DFT results

NbB on SiGe(110) by DFT-r2SCAN → interface energy 1.39 J/m²
Mo3Ta/SiO2 by DFT-r2SCAN (remark: a learned potential made the glass) → effective work function 3.967 eV, work function of the parted electrode 4.026 eV
rhombohedral MgAl2Se4(0001)/orthorhombic SrY2O4(001) heterojunction by r²SCAN+rVV10 with HSE06 band edges → valence offset (film less substrate) 0.92 eV, conduction offset (film less substrate) -2.42 eV
Bi substituting for Ge or Si at the CoSi2(001)/Si0.5Ge0.5(001) interface, 1.62×10¹⁴ cm⁻² by DFT-HSE06 (remark: a lone dopant may differ; an idealized interface; the same calculation in r2SCAN failed its lab check) → shift of the electron barrier (doped less clean) -0.15 eV
I-42m Cu2CdSnTe4(101) on P31c Si3N4(10-10) by r²SCAN+rVV10 with HSE06 band edges → valence offset (film less substrate) 2.49 eV, conduction offset (film less substrate) -3.14 eV
cubic NiSi2(111)/tetragonal PdSe(100) by r²SCAN+rVV10 with HSE06 band edges (remark: this method failed a lab check: a barrier's change between two metals on one substrate) → electron barrier 0.17 eV, hole barrier 0.74 eV
YGa2 on CdZnTe2(110) by DFT-r2SCAN → interface energy 0.22 J/m²
YPd3 on β-Ga2O3(001) by r²SCAN with HSE06 band edges (remark: this method failed its lab check) → electron barrier 0.15 eV, hole barrier 4.04 eV
monoclinic CoGe(110) grown on tetragonal ZrSiO4(110) by r²SCAN+rVV10 (remark: this method failed a lab check: work of separation) → work of separation 0.77 J/m²
VSi2 on Si(110), with interfacial Sc by r²SCAN with HSE06 band edges (remark: this method failed its lab check) → electron barrier 0.30 eV, hole barrier 0.82 eV
Bi(0001)/Ti-terminated Ti3AlC2(0001) interface by r²SCAN+rVV10 → work of separation 1.84 J/m², work of adhesion (at most twice the metal's surface energy) 0.62 J/m², contact angle 0 degrees, spacing 2.45 Å
Ir(001)/PbWO4(101) interface by r²SCAN+rVV10 (remark: this method failed a lab check: a work of adhesion's change between two substrates) → work of separation 0.92 J/m², work of adhesion (at most twice the metal's surface energy) 0.92 J/m², contact angle 138 degrees
I4/mmm Pa(110) on I-42m Cu2HgSiTe4(103) by r²SCAN+rVV10 with HSE06 band edges (remark: this method failed a lab check: a barrier's change between two metals on one substrate) → electron barrier 0.28 eV, hole barrier 0.41 eV
tetragonal ZnAl2Te4(100)/orthorhombic Li3PO4(101) heterojunction by r²SCAN+rVV10 with HSE06 band edges → valence offset (film less substrate) 1.32 eV, conduction offset (film less substrate) -4.45 eV
crystalline HfNb/HfO2, with 2 interfacial O atoms per nm² by r²SCAN with HSE06 band edges (remark: a learned potential made the glass; doubtful) → hole barrier 4.266 eV
P4/nmm ZrS(001) on P21/m V2O5(001) by r²SCAN+rVV10 with HSE06 band edges (remark: this method failed a lab check: a barrier's change between two metals on one substrate) → electron barrier 0.33 eV, hole barrier 2.50 eV
B in place of Si at the interface of PtSi(001) on Si(001), 0.84×10¹⁴ per cm² by DFT-r2SCAN (remark: another sort of site lies lower; the Fermi level reaches a band edge; an idealized interface; this method failed its lab check) → electron barrier 0.76 eV, hole barrier 0.02 eV
Zn on diamond(100) by r²SCAN with HSE06 band edges (remark: this method failed its lab check) → electron barrier 4.54 eV, hole barrier 0.75 eV; vs observed: Zn on C (diamond): Schottky barrier for holes = 0.92 eV ((001) face, hydrogen-terminated surface, I-V)
tetragonal CdSiAs2(110)/tetragonal CdGeAs2(110) heterojunction by r²SCAN+rVV10 with HSE06 band edges (remark: not checked against measurements) → valence offset (film less substrate) -0.27 eV, conduction offset (film less substrate) 0.73 eV
TiIr on 6H-SiC(0001) by r²SCAN with HSE06 band edges (remark: this method failed its lab check) → electron barrier 1.07 eV, hole barrier 1.84 eV
cubic LaRh2(110)/rhombohedral NaHF2(11-20) by r²SCAN+rVV10 with HSE06 band edges (remark: this method failed a lab check: a barrier's change between two metals on one substrate) → electron barrier 1.57 eV, hole barrier 7.84 eV
Zn0.875Cd0.125Se0.0625Te0.9375/In0.125Al0.875As0.125Sb0.875 on CdSe(110) by HSE06 + SOC (remark: this method failed a lab check: barrier for electrons) → electron barrier from the first layer into the second 0.094 eV
tetragonal TaP(101)/cubic Y3Al5O12(110) by r²SCAN+rVV10 with HSE06 band edges (remark: this method failed a lab check: a barrier's change between two metals on one substrate) → electron barrier 2.16 eV, hole barrier 4.08 eV
Er2Pt on β-Ga2O3(100) by r²SCAN with HSE06 band edges (remark: this method failed its lab check; 4f levels left out) → electron barrier 0.07 eV, hole barrier 4.12 eV